First-principles data

When Cs2ZnO2 [P2_1/c] is calculated with r2SCAN meta-GGA, the mean atoms-in-molecules (AIM) charge on Cs is 0.80 e, the mean atoms-in-molecules (AIM) charge on Zn is 1.11 e and the mean atoms-in-molecules (AIM) charge on O is -1.35 e.
When Sc3CoCu2 [Cmmm] is calculated with r2SCAN meta-GGA, the mean atoms-in-molecules (AIM) charge on Sc is 1.47 e, the mean atoms-in-molecules (AIM) charge on Co is -1.54 e and the mean atoms-in-molecules (AIM) charge on Cu is -1.43 e.